Computed values

compound  space group  system  method  remark  result
monoclinic As2Se3  -  point defect W_i  hybrid DFT (HSE06)  a lower state may be missing; this method missed its lab check on levels  zero-phonon energy for electron capture at a centre of charge +1 1.10 eV; lattice relaxation energy for electron capture by the +1 charge state 0.15 eV; average phonon energy ⟨ħω⟩ for electron trapping at a defect of charge +1 19 meV; Huang–Rhys factor S (lower bound, electron capture, q = +1) 8.2; classical barrier for electron capture by multiphonon emission at a center of charge +1 1.44 eV; emission peak energy for radiative electron capture in charge state +1 0.94 eV
N on O's site in amorphous InGaZnO4  -  charge -1, as a nitride ion, with N bonded to Ga at 1.87 Å, Zn at 2.00 Å, Zn at 2.01 Å, In at 2.10 Å  DFT (r2SCAN)  a learned potential made the glass  highest harmonic wavenumber of the defect with the host atoms frozen 673 cm^-1; atoms-in-molecules (AIM) charge on that nitrogen atom -1.57 e
β-Ga2O3(100) slab in vacuum (6 cation layers, bulk space group C2/m)  -  indexed on a 12.2 × 3.0 × 5.8 Å cell, 2×1 cell, with 2 × (O replaced by NH) on each face per 35 Å² cell  r²SCAN+rVV10  the same calculation in HSE06 missed its lab check; sensitive to the arrangement of H; the k-mesh can miss a band edge  E_vac − E_VBM(bulk) averaged over both surfaces 5.83 eV
amorphous In-Ga-Zn oxide (In:Ga:Zn = 2:2:1)  -  11 non-hydroxyl O atoms (those within 4 Å of the defect) at interstitial H (charge -1; as a hydroxyl; nearest metals Zn at 2.4 Å, In at 2.7 Å, In at 2.8 Å, Ga at 2.9 Å and In at 3.1 Å)  DFT (r2SCAN)  not checked against measurements; a learned potential made the glass; metals trap two of the electrons, and in HSE06 such forms are almost never as stable as charge +1; without the cell's charged background, about 0.2 eV higher per unit of positive charge  average defect-induced change in the initial-state O 1s binding energy of the same atoms -0.07 eV
clean (111) surface of copper in comparison with amorphous SiO2 bearing 4.1 OH per square nanometer  -  initial uptake of (cyclopentadienyl)tris(dimethylamido)hafnium after the inhibitor pyridine (100 Pa; a full layer wherever it stays), precursor at 10 Pa  transition-state theory on optB88-vdW//r²SCAN+rVV10 (no better than guessing on published processes)  r2SCAN+rVV10 missed its lab check on sticking probabilities; first steps on ideal surfaces, not a film's selectivity; one patch of a glass that a learned potential made; the slab has a lower form; this approach missed its lab check on selectivity; uptake on Cu(111) is rough  log10 of the relative uptake rate on Cu(111) versus SiO2 at 150 °C -0.1; log10 of the relative uptake rate on Cu(111) versus SiO2 at 250 °C -0.8; log10 of the relative uptake rate on Cu(111) versus SiO2 at 350 °C -1.6
amorphous Al2O3 with 7.2 OH per nm²  -  reaction C3H7O* + H* → iPrOH at a full inhibitor layer of isopropanol (bound by iPrOH + OH* → C3H7O* + H2O; 3.6 per nm²), 1.11 nm² cell  transition-state theory on HSE06-D3(BJ)//r²SCAN+rVV10  r2SCAN+rVV10 missed its lab check on layers' densities and losses; one patch of a glass that a learned potential made; the slab has a lower form  log10 of net reaction events per site per second at 150 °C, disregarding competing reactions 3.2; log10 of net reaction events per site per second at 250 °C, disregarding competing reactions 5.1; log10 of net reaction events per site per second at 350 °C, disregarding competing reactions 6.4; log10 of net reaction events per site per second at 450 °C, disregarding competing reactions 7.2
α-cristobalite SiO2(101) with 4.9 single silanols per nm²  -  reaction O-InMe2* + H2O → O-InMe(OH)* + CH4 (co-reactant's ligand exchange; following O-H* + InMe3 → O-InMe2* + CH4; the grafted In is bonded to one O and one OH of the surface), 1.63 nm² cell  RPBE//r²SCAN+rVV10  r2SCAN+rVV10 missed its lab check on barriers  activation barrier relative to the adsorbed state 1.21 eV; ETS − E(separated reactants) 0.82 eV; reverse barrier height with respect to the products in their adsorbed state 1.66 eV
reaction Ru(CH3C(O)CHC(CH2)O)(acac)2* → Ru(acac)2* + CH3C(O)CHC(CH2)O* on Ru(10-15)  -  acac: acetylacetonate  rev-vdW-DF2  this method puts whole depositions too far uphill  reaction energy relative to isolated adsorbed species, without coadsorbate interactions -1.15 eV
fluorite-type CoSi2  Fm-3m  point defect Ti_Co  DFT (PBEsol)  not checked against measurements  change in defect formation energy at -1.5% volumetric strain under hydrostatic deformation 186 meV; change in defect formation energy at +1.5% volumetric strain under hydrostatic deformation -184 meV; strain-induced change in formation energy for the most favourable defect orientation, (001) biaxial strain of -2% -69 meV; strain-induced change in formation energy for the most favourable defect orientation, (001) biaxial strain of +2% -689 meV; ΔE_form (-1% strain, uniaxial stress ∥ [100], most stable orientation) -135 meV; ΔE_form (+1% strain, uniaxial stress ∥ [100], most stable orientation) -110 meV
decomposition of chemisorbed or physisorbed COOH to surface-bound CO2 and H on N/Ti-terminated TiN(100)  -  -  RPBE//rev-vdW-DF2  -  forward activation barrier from the adsorbed reactant 1.22 eV
gas-phase dissociative electron attachment e⁻ + Si(tBu)Cl3 → Si(tBu)Cl2⁻ + Cl  -  -  ωB97M-V//ωB97X-D3(BJ)  not checked against measurements  thermodynamic threshold energy at 0 K 2.54 eV
β-Si3N4(0001) with 6.0 NH2 and 6.0 NH per nm²  -  band of the N-H stretch of hydrogen-bonded NH bonded to two Si (2 modes per cell) at the reacting site after the step N-H* + SiMe2(NMe2)2 → N-SiMe(NMe2)2* + CH4, 1.5 nm² cell  r²SCAN+rVV10  not checked against measurements; the product may have lower forms  infrared band strength per cell for out-of-plane polarisation 41 km/mol